Computed values

Co(CO)3(NO)/Si-terminated CoSi2(111) with an Cl precoverage of 8.1 nm⁻², slab area 1.12 × 10⁻¹⁴ cm² per cell by optB88-vdW//rev-vdW-DF2 (remark: the same calculation in rev-vdW-DF2 missed its lab check on clean surfaces; the surface itself rearranges) -> chemisorption or physisorption energy (negative if bound) -0.43 eV, change in adsorption energy relative to the clean surface (positive = weaker binding) 0.09 eV
Sn diffusion along the bcc Mo Σ3[1-10](112) STGB by DFT-r2SCAN (remark: this method missed its lab check) -> vacancy-mediated migration barrier of substitutional Sn on Mo sites along [1-10], as an Sn–vacancy pair 1.84 eV, vacancy-mediated migration barrier of substitutional Sn on Mo sites along [11-1], as an Sn–vacancy pair 1.58 eV
cubic indium phosphide (InP) (F-43m), selenium on the phosphorus sublattice at the P-core 90° Shockley partial dislocation, Burgers vector 1/6⟨112⟩, line along ⟨110⟩, glide plane (111), core structure: glide set, with the double-period reconstruction, one defect per 16.7 Å of line by DFT-r2SCAN (remark: this method missed its lab check in Si; includes the potential of a charged line, which depends on the cell) -> binding energy to the dislocation (positive = attractive) at a Fermi level 0.49 eV above the VBM -0.14 eV, binding energy to the dislocation (positive = attractive) at a Fermi level 1.03 eV above the VBM 0.81 eV
P42/nmc tetragonal ZrO2:(V,N), V on 3.12% of cation sites, N on 1.56% of anion sites, zero stress, one Zr31VO63N special quasirandom structure (SQS) by DFT-PBEsol (remark: the same calculation in r2SCAN+rVV10 missed its lab check) -> orientationally averaged static dielectric constant, clamped cell 48.1, lowest principal static κ at fixed strain 20.7, intermediate principal clamped static permittivity ε^S 61.3, largest principal static dielectric constant at fixed strain 62.2